WVGe2Si2 (space group Cm) / DFT-r2SCAN / N(E) within ~0.2 eV of E$_{F}$ 0.332 states/eV per atom / unscreened plasma energy averaged over polarisation directions 3.715 eV / bulk resistivity × MFP, directional mean 17.24 10⁻¹⁶ Ω m²
C1 Hf1 In1 Ta1 (space group P$\bar{6}$m2) / MS0 / N(E) within ~0.2 eV of E$_{F}$ 0.291 states/eV per atom
NiAl (nickel monoaluminide) (space group Imma) / DFT-PBEsol / N(E) within ~0.2 eV of E$_{F}$ 0.246 states/eV per atom / avg. Fermi velocity v$_{F}$ 6.827 10⁵ m/s / unscreened plasma energy averaged over polarisation directions 5.450 eV / bulk resistivity × MFP, directional mean 12.75 10⁻¹⁶ Ω m²
Ti4RhAu (space group P4/mmm) / DFT-r2SCAN / N(E) within ~0.2 eV of E$_{F}$ 0.521 states/eV per atom / unscreened plasma energy averaged over polarisation directions 3.342 eV / intraband plasma energy for polarisation parallel to the basal plane 3.657 eV / bare c-axis plasma frequency ω$_{p}$,c 2.601 eV / bulk resistivity × MFP, directional mean 17.61 10⁻¹⁶ Ω m² / ρ$_{0λ}$ within the basal plane 14.55 10⁻¹⁶ Ω m²
Ag7 Ir1 (space group Fm$\bar{3}$m), biaxially strained by -1.5% in the (001) plane / DFT-PBEsol / N(E) within ~0.2 eV of E$_{F}$ 0.402 states/eV per atom / strain energy E$_{s}$ 2.769 meV per atom / average in-plane normal stress (+ tensile, − compressive) -1.952 GPa
Al4 La1 Nb2 (space group I4/mmm) / DFT-PBEsol / N(E) within ~0.2 eV of E$_{F}$ 0.812 states/eV per atom / polycrystalline shear modulus in the Voigt-Reuss-Hill approximation 57.63 GPa / E$_{Hill}$ 146.7 GPa / single-crystal elastic constant C11 191.6 GPa / single-crystal elastic constant C12 78.82 GPa / single-crystal elastic constant C13 70.18 GPa
Ir1 Ta2 W1 (space group Fm$\bar{3}$m) / DFT (LDA) (remark: doubtful) / N(E) within ~0.2 eV of E$_{F}$ 0.674 states/eV per atom / avg. Fermi velocity v$_{F}$ 4.443 10⁵ m/s
Sn2GePb5 (space group P3m1) / DFT-r2SCAN / N(E) within ~0.2 eV of E$_{F}$ 0.207 states/eV per atom
Ni1 Pt7 (space group Fm$\bar{3}$m), +2% biaxial (001) strain at constant perpendicular cell length / DFT-PBEsol / N(E) within ~0.2 eV of E$_{F}$ 1.748 states/eV per atom / near-E$_{F}$ spin polarization -26.58 % / largest on-site spin moment 0.946 Bohr magnetons / strain energy E$_{s}$ 20.50 meV per atom / average in-plane normal stress (+ tensile, − compressive) 10.53 GPa
B3 Pd1 (space group P$\bar{6}$m2) / DFT-r2SCAN / N(E) within ~0.2 eV of E$_{F}$ 0.300 states/eV per atom / avg. Fermi velocity v$_{F}$ 5.780 10⁵ m/s / unscreened plasma energy averaged over polarisation directions 6.213 eV / intraband plasma energy for polarisation parallel to the basal plane 4.790 eV / bare c-axis plasma frequency ω$_{p}$,c 8.363 eV / bulk resistivity × MFP, directional mean 8.878 10⁻¹⁶ Ω m²
MgZr2Zn (space group P4mm) / r²SCAN+SOC / N(E) within ~0.2 eV of E$_{F}$ 0.711 states/eV per atom / avg. Fermi velocity v$_{F}$ 3.538 10⁵ m/s
Mo3 Ta1 Ti2 (space group Cmmm) / revTPSS / N(E) within ~0.2 eV of E$_{F}$ 1.502 states/eV per atom
Ba2 Bi3 (space group Immm) / PBEsol+SOC / N(E) within ~0.2 eV of E$_{F}$ 0.467 states/eV per atom
SrMgScPt2 (space group I-4m2), on the lattice of SrMgTiPt2 / LDA+SOC / N(E) within ~0.2 eV of E$_{F}$ 0.467 states/eV per atom
Hf3 Pd2 Ta1 (space group P4mm) / DFT-PBEsol / N(E) within ~0.2 eV of E$_{F}$ 0.638 states/eV per atom / polycrystalline shear modulus in the Voigt-Reuss-Hill approximation 50.27 GPa / E$_{Hill}$ 136.2 GPa / single-crystal elastic constant C11 236.7 GPa / single-crystal elastic constant C12 88.64 GPa / single-crystal elastic constant C13 146.4 GPa
Nb1 Pt1 S3 Se1 (space group P3m1) / DFT-PBEsol / N(E) within ~0.2 eV of E$_{F}$ 0.697 states/eV per atom
PdPtAgGa (space group I4/mmm), +2% biaxial strain in the (001) plane / DFT-HSE06 / N(E) within ~0.2 eV of E$_{F}$ 0.229 states/eV per atom / strain energy E$_{s}$ 5.237 meV per atom / average in-plane normal stress (+ tensile, − compressive) 2.904 GPa
Al1 O6 Ru1 Sr2 (space group Fm$\bar{3}$m), biaxially strained by +1% in the (001) plane / DFT (LDA) (remark: not the ground state) / N(E) within ~0.2 eV of E$_{F}$ 0.493 states/eV per atom / near-E$_{F}$ spin polarization -2.12 % / largest on-site spin moment 1.056 Bohr magnetons
Ag1 Au2 In2 Ni1 (space group C2) / vdW-DF3-opt2 / N(E) within ~0.2 eV of E$_{F}$ 0.430 states/eV per atom
Ag1 F5 Fr1 (space group C2/m), biaxially strained by +2% in the (010) plane / MGGAC / N(E) within ~0.2 eV of E$_{F}$ 0.077 states/eV per atom
CsCl-type RhIn (space group Pm$\bar{3}$m) / r²SCAN+rVV10 / N(E) within ~0.2 eV of E$_{F}$ 0.590 states/eV per atom / avg. Fermi velocity v$_{F}$ 4.121 10⁵ m/s
Si7 Sn3 (space group I$\bar{4}$m2), at 0.5 GPa / MS0 / N(E) within ~0.2 eV of E$_{F}$ 0.085 states/eV per atom
Nb1 Se4 Ti1 (space group P2/m) / r²SCAN+D3(BJ) / N(E) within ~0.2 eV of E$_{F}$ 0.461 states/eV per atom
NbRu2Pt (space group P4/mmm), +2.25% shear strain between [100] and [001] / WC / N(E) within ~0.2 eV of E$_{F}$ 0.774 states/eV per atom / avg. Fermi velocity v$_{F}$ 4.587 10⁵ m/s / strain energy E$_{s}$ 5.117 meV per atom / shearing stress 4.974 GPa